DFT results

Calculations on cubic dipalladium silicide (Pd₂Si) (Fm3̄m, #225) with DFT (r2SCAN) yield a net moment of 0.0 μB per atom.
With r2SCAN+rVV10, we obtain for tetragonal CaSn₄Te₅ (I4/mmm, #139) a net moment of 0.0 μB per atom.
With DFT (r2SCAN), we obtain for cubic LuScRh₂ (Fm3̄m, #225) a net moment of 0.0 μB per atom.
With DFT (r2SCAN), we obtain for monoclinic Ag₂In₂Se₃S (C2, #5) a net moment of 0.0 μB per atom.
Calculations on orthorhombic GdNiGa₂ (Cmmm, #65) with DFT (r2SCAN) yield a net moment of 0.0 μB per atom.
Calculations on trigonal TmCuSe₂ (P3m1, #156) with r2SCAN+rVV10 (remark: 4f moments left out) yield a net moment of 0.0 μB per atom.
Calculations on SeF6 (R-3) with r2SCAN+D4 yield a net moment of 0.0 μB per atom.
With r2SCAN+U, we obtain for triclinic MnTaO₄ (P1̄, #2) a net moment of 0.0 μB per atom.
With r2SCAN+rVV10, we obtain for HgSbP (P3m1) a net moment of 0.0 μB per atom.
Calculations on orthorhombic Mo₃B (Cmcm, #63) with DFT (r2SCAN) yield a net moment of 0.0 μB per atom.
Calculations on orthorhombic MgRh₃ (Imm2, #44) with DFT (r2SCAN) yield a net moment of 0.0 μB per atom.
Calculations on trigonal FeZrCl₆ (P3̄1c, #163) with r2SCAN+rVV10 yield a net moment of 0.0 μB per atom.